First-principles data

When MgLa2SiO6 in I4/m, no. 87 is calculated with DFT (r2SCAN), the directional harmonic mean hole mass ⟨1/mh*⟩⁻¹ is 1.518 m0.
We ran DFT (LDA) on RuTlF6 in R-3m, no. 166 and found that its directional harmonic mean hole mass ⟨1/mh*⟩⁻¹ is 2.535 m0 and its maximum local spin moment is 1.919 Bohr magnetons.